Calculated properties

LDA run on Sc3NiCu2 (Cmmm), (010)-oriented surface, 13.4 Å slab finished: D(E) averaged from about 0.2 eV below to about 0.2 eV above EF = 0.861 states/eV per atom
r2SCAN+SOC run on Pt2Cu (Cmcm), (100)-oriented surface, 7.5 Å slab finished: D(E) averaged from about 0.2 eV below to about 0.2 eV above EF = 0.977 states/eV per atom
PBEsol run on MgYPt4Al2 (R-3m), (11-20) surface, 8.6 Å film finished: D(E) averaged from about 0.2 eV below to about 0.2 eV above EF = 0.446 states/eV per atom
PBEsol run on Fe2Ir5Ni2 (C2/m) (remark: not the ground state) finished: D(E) averaged from about 0.2 eV below to about 0.2 eV above EF = 1.269 states/eV per atom, degree of spin polarisation around EF = 9.26 %, G_VRH = 149.2 GPa, Hill Young's modulus EH = 380.6 GPa, maximum atom-resolved spin moment = 2.459 μB, Poisson's ratio (Voigt–Reuss–Hill average) = 0.276
r2SCAN run on Sc5HfN4 (C2/m), (100)-oriented surface, 20.2 Å slab finished: D(E) averaged from about 0.2 eV below to about 0.2 eV above EF = 0.443 states/eV per atom
SOGGA run on SrRh2Ga2 (I4/mmm), (100) surface, 8.6 Å film finished: D(E) averaged from about 0.2 eV below to about 0.2 eV above EF = 0.458 states/eV per atom
r2SCAN+D3(BJ)-ATM run on Mg2HfPt3 (P-3m1), (10-10)-oriented surface, 7.9 Å slab finished: D(E) averaged from about 0.2 eV below to about 0.2 eV above EF = 0.417 states/eV per atom
LDA run on TiCoP (Pnma), (010)-oriented surface, 7.0 Å slab finished: D(E) averaged from about 0.2 eV below to about 0.2 eV above EF = 0.921 states/eV per atom
HSE06 run on Sr2Au (Pnnm), (001)-oriented surface, 6.7 Å slab finished: D(E) averaged from about 0.2 eV below to about 0.2 eV above EF = 0.663 states/eV per atom
r2SCAN+SOC run on Sc2In2S (R-3m), (11-20)-oriented surface, 8.7 Å slab finished: D(E) averaged from about 0.2 eV below to about 0.2 eV above EF = 0.676 states/eV per atom
LDA run on B19 MoRh (Pmma), (100) surface, 13.1 Å film finished: D(E) averaged from about 0.2 eV below to about 0.2 eV above EF = 0.822 states/eV per atom
PBEsol run on MnFe2PdNi2 (P4mm), (110)-oriented surface, 5.5 Å slab finished: D(E) averaged from about 0.2 eV below to about 0.2 eV above EF = 0.839 states/eV per atom, degree of spin polarisation around EF = -51.64 %, maximum atom-resolved spin moment = 3.990 μB